Within DFT-PBEsol, CsCl-type cesium bromide [Pm-3m] (-1.2% equibiaxial strain in (110)) is found to have an E_strain of 1.220 meV per atom and an average in-plane stress (tensile positive) of -0.410 GPa.
Within DFT-PBEsol, titanium orthosilicate [P2] (-1.5% [001] uniaxial strain) is found to have a longest O–X distance (X = first-shell neighbor) of 1.812 angstrom and an average strain perpendicular to the loading direction of 0.085 %.